Calculations on InPO4 (space group I41/amd) with HSE06 hybrid DFT yield an E_f of -2.07 eV atom⁻¹.

Calculations on potassium aluminum molybdate (space group P-3m1, trigonal) with HSE06 hybrid DFT yield a calculated energy band gap of 5.42 eV.

With HSE06 hybrid DFT, we obtain for CdKSb (space group P63/mmc, hexagonal) a calculated smallest direct gap of 0.83 eV.

Calculations on Y2LaSi (space group R-3m, rhombohedral) with r2SCAN meta-GGA yield a cell volume per atom of 33.2 Å^3/atom.